Computed values

We ran r2SCAN on NiPd5Au2 (space group No. 55) and found that its mean Ni Bader volume is 11.2 Å3, its mean Pd Bader volume is 15.1 Å3 and its mean Au Bader volume is 17.3 Å3.
We ran r2SCAN on RaAu2O4 (space group No. 88) and found that its mean Ra Bader volume is 27.0 Å3, its mean Au Bader volume is 17.4 Å3 and its mean O Bader volume is 12.6 Å3.
When Mg3TeO6 (space group No. 148) is calculated with r2SCAN, the mean Mg Bader volume is 4.9 Å3, the mean Te Bader volume is 8.2 Å3 and the mean O Bader volume is 14.6 Å3.
We ran r2SCAN+rVV10 on Hg2Tl6Se2S (space group C2/m) and found that its mean Hg Bader volume is 30.8 Å3, its mean Tl Bader volume is 30.7 Å3, its mean Se Bader volume is 32.0 Å3 and its mean S Bader volume is 27.5 Å3.
When Na4Sc3NpS8 (space group R-3m) is calculated with r2SCAN, the mean Na Bader volume is 9.2 Å3, the mean Sc Bader volume is 10.4 Å3, the mean Np Bader volume is 19.8 Å3 and the mean S Bader volume is 31.3 Å3.
We ran r2SCAN on Sr2MnZrS5 (space group No. 36) and found that its mean Sr Bader volume is 18.7 Å3, its mean Mn Bader volume is 13.1 Å3, its mean Zr Bader volume is 12.7 Å3 and its mean S Bader volume is 29.4 Å3.
When CoAm2(SO4)2(TeO3)2 (space group No. 2) is calculated with r2SCAN+U, the mean Co Bader volume is 8.9 Å3, the mean Am Bader volume is 17.4 Å3, the mean Te Bader volume is 19.8 Å3, the mean S Bader volume is 3.5 Å3 and the mean O Bader volume is 15.2 Å3.
We ran r2SCAN+U on Fe3O4 (space group P2/m) and found that its mean Fe Bader volume is 8.8 Å3 and its mean O Bader volume is 12.4 Å3.
We ran r2SCAN+U on Fr2LiCeCl6 (space group No. 225) and found that its mean Fr Bader volume is 42.4 Å3, its mean Li Bader volume is 3.9 Å3, its mean Ce Bader volume is 19.6 Å3 and its mean Cl Bader volume is 33.7 Å3.
When Cu4AgAu3 (space group I4/mmm) is calculated with r2SCAN, the mean Cu Bader volume is 11.3 Å3, the mean Ag Bader volume is 15.6 Å3 and the mean Au Bader volume is 18.3 Å3.
When Pb4IF7 (space group Cmcm) is calculated with r2SCAN, the mean Pb Bader volume is 21.6 Å3, the mean I Bader volume is 45.8 Å3 and the mean F Bader volume is 13.7 Å3.
When Ta6W5Ge (space group Immm) is calculated with r2SCAN, the mean Ta Bader volume is 14.8 Å3, the mean W Bader volume is 19.0 Å3 and the mean Ge Bader volume is 17.8 Å3.
When K4MgU3N8 (space group R-3m) is calculated with r2SCAN, the mean K Bader volume is 19.1 Å3, the mean Mg Bader volume is 5.8 Å3, the mean U Bader volume is 15.8 Å3 and the mean N Bader volume is 16.5 Å3.
When Sr3LaMn4O10 (space group Pm) is calculated with r2SCAN+U, the mean Sr Bader volume is 15.7 Å3, the mean La Bader volume is 17.3 Å3, the mean Mn Bader volume is 9.6 Å3 and the mean O Bader volume is 12.9 Å3.
We ran r2SCAN+rVV10 on SrNiBi2 (space group No. 129) and found that its mean Sr Bader volume is 19.8 Å3, its mean Ni Bader volume is 16.6 Å3 and its mean Bi Bader volume is 36.1 Å3.
When Ba2Pd (space group No. 62) is calculated with r2SCAN, the mean Ba Bader volume is 34.1 Å3 and the mean Pd Bader volume is 45.6 Å3.
When Sr3O2F (space group No. 63) is calculated with r2SCAN, the mean Sr Bader volume is 26.8 Å3, the mean O Bader volume is 20.3 Å3 and the mean F Bader volume is 16.1 Å3.
When Mn3Pt (space group No. 115) is calculated with r2SCAN, the mean Mn Bader volume is 12.1 Å3 and the mean Pt Bader volume is 22.0 Å3.
When CaPd3Sn2 (space group C2/m) is calculated with r2SCAN, the mean Ca Bader volume is 14.4 Å3, the mean Pd Bader volume is 21.4 Å3 and the mean Sn Bader volume is 22.2 Å3.
We ran r2SCAN on Mg6Ni2Ag (space group Immm) and found that its mean Mg Bader volume is 8.0 Å3, its mean Ni Bader volume is 35.2 Å3 and its mean Ag Bader volume is 43.2 Å3.
When Y6GeSi2S3 (space group No. 12) is calculated with r2SCAN, the mean Y Bader volume is 15.8 Å3, the mean Ge Bader volume is 33.2 Å3, the mean Si Bader volume is 33.1 Å3 and the mean S Bader volume is 29.1 Å3.
We ran r2SCAN on RaRuTeO6 (space group No. 149) and found that its mean Ra Bader volume is 30.2 Å3, its mean Ru Bader volume is 11.1 Å3, its mean Te Bader volume is 9.1 Å3 and its mean O Bader volume is 15.4 Å3.
We ran r2SCAN on La2W3Si4 (space group No. 14) and found that its mean La Bader volume is 19.4 Å3, its mean W Bader volume is 18.2 Å3 and its mean Si Bader volume is 17.3 Å3.
When MoPd4Cu (space group Pmmm) is calculated with r2SCAN, the mean Mo Bader volume is 13.4 Å3, the mean Pd Bader volume is 15.3 Å3 and the mean Cu Bader volume is 11.7 Å3.